DFT results

With r2SCAN, we obtain for aluminum impurity at the CSL Σ9 (114)[11̄0] symmetric tilt boundary in fcc iridium (A = 1.25 nm² per solute) (remark: not checked against measurements; the parted cell's thin grains changed as it relaxed) a free-surface segregation energy from a substitutional site in bulk Ir (negative if bound) (solute left where the cleavage finds it) of -0.59 eV.
With r2SCAN, we obtain for Cu at the Ir(111)/TiN(111) coincidence interface with N-terminated TiN (areal solute density 1/1.02 nm⁻², commensurate 16:13 surface cells, θ = 13.9°, ε(TiN) = 0.8%, 0.8%) (remark: not checked against measurements; an idealized interface, with no sites tried inside the TiN) a free-surface segregation energy from a substitutional site in bulk Ir (negative if bound) (solute on the TiN fracture surface) of -0.37 eV.
With r2SCAN, we obtain for the Th atom at the coherent Ir/Ru interface with Ir(111) ∥ Ru(0001) (A = 0.77 nm² per solute, coincidence lattice of 1:1 surface meshes, azimuthal rotation 0°, Ru strained by 0.5% and 0.5%) (remark: not checked against measurements; an idealized interface, with no sites tried inside the Ru; the conductor would break within itself first) a free-surface segregation energy from a substitutional site in bulk Ir (negative if bound) (solute on the Ru fracture surface) of -2.68 eV.
With r2SCAN, we obtain for F at the Ir(111)/Ti(0001) coincidence interface (A = 1.02 nm² per solute, coincidence lattice of 16:13 surface meshes, azimuthal rotation 13.9°, Ti strained by 2.7% and 2.7%) (remark: not checked against measurements; an idealized interface, with no sites tried inside the Ti; the interface's composition is only metastable; a lower structure may exist; a lower, rearranged form isn't counted; the conductor would break within itself first) a free-surface segregation energy from a substitutional site in bulk Ir (negative if bound) (solute on the Ti fracture surface) of -7.57 eV.
With r2SCAN, we obtain for Th at the Ir/TaN coincidence phase boundary, (111) plane of Ir against the N-terminated (0001) plane of WC-type TaN (areal solute density 1/1.02 nm⁻², commensurate 16:13 surface cells, θ = 13.9°, ε(TaN) = 2.7%, 2.7%) (remark: not checked against measurements; an idealized interface, with no sites tried inside the TaN; the fracture surfaces are metastable) a free-surface segregation energy from a substitutional site in bulk Ir (negative if bound) (solute on the TaN fracture surface) of -5.62 eV.